{"formula": "wurtzite zinc monoxide", "case": "P_O center, charge 0, spin 1/2, about C1 symmetry, nucleus: O with 4 Zn at 1.96 to 1.98 Å, 3.29 Å from the atom with the most spin", "xc": "HSE06", "isotropic ¹⁷O hyperfine constant A_iso [MHz]": -9.67, "oxygen-17 anisotropic hyperfine constant b, defined by A∥ = a + 2b [MHz]": -4.42, "¹⁷O NQCC [MHz]": -0.80, "EFG asymmetry (Vxx − Vyy)/Vzz": 0.60, "spin-up minus spin-down electron count in the atom's Voronoi cell [electrons]": 0.026, "l = 0 projected spin population in the atom's PAW sphere [electrons]": 0.001}
{"formula": "clean Mo(110)", "case": "Co atom (bonded to 7 C, and to 4 Mo of the surface) of intact adsorbed CoCp2, adsorbed at an areal density of 0.89/nm²", "xc": "RPBE ΔSCF on r²SCAN+rVV10 geometries", "remark": "its lab check passed, but had no case like this; partly dissociated, with a bond stretched by over 18%; its calibration, in a metal, may not carry over; less sure for a transition metal in a compound", "Co 2p3/2 binding energy (referenced to the Fermi level, calibrated to one measured line) [eV]": 778.56}